Simulation summary

- HfO2, recoiling Hf atom, monoclinic baddeleyite structure, axes a < b < c, β = 99°, bonded to 7 O, 192-atom cell at 0 K, kicked about 3° off [-100], 46° from pointing at a bonded neighbour, on a line that passes 0.9 Å from the O atom 3.4 Å ahead, one trajectory after a recoil of 46.9 eV: PBEsol on r2SCAN geometries (remark: not checked against measurements) potential energy over the perfect crystal's (at the trajectory's highest frame) 29.22 eV
- GaN in P6₃mc, PKA on the N sublattice, hexagonal wurtzite lattice, struck atom bound to 4 gallium atoms, cell of 192 atoms at 0 K, a single 17.2 eV recoil in the [-1 0.57 0.43 0.55] direction, 33° from heading straight for a bonded atom, initial line of flight missing the gallium atom 1.6 Å ahead by 1.1 Å: HSE06 on r2SCAN geometries (remark: not checked against measurements) potential energy over the perfect crystal's (at the trajectory's highest frame) 13.99 eV
- AlAs in F4̄3m, PKA on the Al sublattice, single 9.09 eV recoil event, 4 As nearest neighbours, 144-atom supercell at 0 K, initial velocity ~3° from [1̄1̄1̄] and 68° from the vector to one of those neighbours, aimed to miss the As atom 4.2 Å ahead by 2.1 Å: r2SCAN molecular dynamics potential energy over the perfect crystal's (at 405.35 fs) 6.44 eV
- GaP in F4̄3m, PKA on the P sublattice, 20.6 eV PKA bonded to 4 Ga, 144-atom supercell, 0 K, recoil along [-0.08 -1 -0.75], 33° from the direction to a bonded neighbor, impact parameter 0.6 Å relative to the P atom 3.8 Å ahead, single trajectory: r2SCAN molecular dynamics potential energy over the perfect crystal's (at 435.67 fs) 12.77 eV, potential energy over the perfect crystal's (at 654.67 fs) 11.95 eV, potential energy over the perfect crystal's (at 977.89 fs) 10.37 eV
- GaSb in F4̄3m, PKA on the Ga sublattice, 11.9 eV PKA bonded to 4 Sb, 144-atom supercell, 0 K, recoil along [1 1 0.17], 28° from the direction to a bonded neighbor, impact parameter 0.5 Å relative to the Ga atom 4.3 Å ahead, single trajectory: r2SCAN molecular dynamics potential energy over the perfect crystal's (at 657.29 fs) 7.87 eV
- Sb₂Te₃, PKA on the Sb sublattice, tetradymite-type (R-3m), 6-fold Te coordination of the PKA, 140 atoms, 0 K, r2SCAN+rVV10 lattice constants, PKA launched ~3° from the reversed direction of one bond, 3° from the nearest PKA→neighbour bond vector, polar angle 127° from c, passing 0.2 Å from the Te atom 3.2 Å along its path, one run with E_PKA = 22.6 eV: r2SCAN molecular dynamics potential energy over the perfect crystal's (at 6.76 fs) 0.34 eV, potential energy over the perfect crystal's (at 10.56 fs) 1.00 eV, potential energy over the perfect crystal's (at 16.42 fs) 3.60 eV, potential energy over the perfect crystal's (at 22.98 fs) 9.74 eV, potential energy over the perfect crystal's (at 35.27 fs) 7.94 eV, potential energy over the perfect crystal's (at 51.51 fs) 8.84 eV
- InGaAs₂, PKA on the Ga sublattice, CuAu-ordered zinc-blende lattice, recoiling atom coordinated by 4 As, 144-atom supercell at 0 K, launched roughly 3° away from [001] (55° from the nearest bonded neighbour), 1.9 Å impact parameter on the As atom 4.6 Å ahead, one trajectory, recoil energy 14.3 eV: RPBE on r2SCAN geometries (remark: not checked against measurements) potential energy over the perfect crystal's (at the trajectory's highest frame) 10.11 eV
- SiO₂, PKA on the Si sublattice, low-quartz structure, supercell of 180 atoms at 0 K, struck atom bound to 4 O and launched with 35.7 eV along [-0.06 -0.94 1 0.29], 48° from the vector to a bonded atom, O at forward distance 1.1 Å and lateral offset 1.2 Å, one simulation: r²SCAN (remark: not checked against measurements) potential energy over the perfect crystal's (at the trajectory's highest frame) 29.33 eV
- AlSb in F4̄3m, PKA on the Sb sublattice, 144-atom simulation box at 0 K, one trajectory at recoil energy 14.3 eV, 4 bonded Al neighbours, knock-on along [1 0.08 0.09] at 55° to the direction towards one of them, Al atom 4.9 Å forward along the recoil axis and 1.6 Å off it: r2SCAN molecular dynamics potential energy over the perfect crystal's (at 79.24 fs) 8.39 eV, potential energy over the perfect crystal's (at 116.91 fs) 10.54 eV, potential energy over the perfect crystal's (at 170.47 fs) 11.01 eV, potential energy over the perfect crystal's (at 258.13 fs) 11.07 eV, potential energy over the perfect crystal's (at 384.74 fs) 10.56 eV, potential energy over the perfect crystal's (at 574.66 fs) 10.16 eV
- Si2N2O, recoiling N atom, sinoite structure, axes c < b < a, bonded to 3 Si, 200-atom cell at 0 K, kicked along [-0.36 -1 0.1], 69° from pointing at a bonded neighbour, on a line that passes 0.2 Å from the O atom 4.1 Å ahead, one trajectory after a recoil of 17.2 eV: r2SCAN molecular dynamics potential energy over the perfect crystal's (at 294.16 fs) 12.16 eV
- Si3N4, recoiling N atom, β-Si3N4 structure, on a threefold axis, bonded to 3 Si, 182-atom cell at 0 K, kicked about 3° off the line of one of its bonds, towards that neighbour, 3° from pointing at a bonded neighbour, 87° from the c axis, on a line that passes 0.1 Å from the Si atom 1.7 Å ahead, one trajectory after a recoil of 51.4 eV: r2SCAN molecular dynamics potential energy over the perfect crystal's (at 26.03 fs) 23.05 eV, potential energy over the perfect crystal's (at 39.06 fs) 35.41 eV, potential energy over the perfect crystal's (at 58.71 fs) 40.99 eV, potential energy over the perfect crystal's (at 89.22 fs) 35.78 eV, potential energy over the perfect crystal's (at 130.96 fs) 32.62 eV, potential energy over the perfect crystal's (at 196.8 fs) 26.97 eV
- BN, PKA on the B sublattice, h-BN structure, bonded to 3 N, 192-atom cell, 0 K, r2SCAN+rVV10 lattice parameters, PKA direction [-0.46 -0.54 1 -0.4] in four-index notation, 46° off-bond, 1.0 Å impact parameter on the N atom 1.0 Å ahead, individual trajectory, recoil energy 24.8 eV: HSE06 on r2SCAN geometries (remark: not checked against measurements) potential energy over the perfect crystal's (at the trajectory's highest frame) 21.75 eV
- InGaZnO₄, PKA on the O sublattice, layered structure with Ga/Zn ordering, lattice parameters b < a < c, bonded to 1 Ga and 3 In, 182-atom cell, 0 K, knock-on direction [-1 0.49 -0.37], 60° away from the nearest bond direction, path passing 0.8 Å from the Zn atom 3.7 Å ahead, one trajectory after a 20.6 eV recoil: r²SCAN (remark: not checked against measurements; may be off, as a trajectory didn't conserve energy well; may depend on the k-points and the cell's size) potential energy over the perfect crystal's (at the trajectory's highest frame) 16.61 eV
- InP in F4̄3m, PKA on the P sublattice, 144-atom simulation box at 0 K, one trajectory at recoil energy 15.7 eV, 4 bonded In neighbours, knock-on along [0.17 -1 0.01] at 48° to the direction towards one of them, In atom 4.6 Å forward along the recoil axis and 1.7 Å off it: RPBE on r2SCAN geometries (remark: not checked against measurements) potential energy over the perfect crystal's (at the trajectory's highest frame) 11.79 eV
- AlF₃, PKA on the F sublattice, α-AlF₃, recoil atom with 2 Al neighbours, 176 atoms, 0 K, launched along [-0.58 -0.37 0.94 1] at 82° to the nearest bonded neighbour, passing 0.9 Å from the F atom 2.8 Å along the track, one 18.8 eV trajectory: r2SCAN molecular dynamics potential energy over the perfect crystal's (at 340.91 fs) 8.46 eV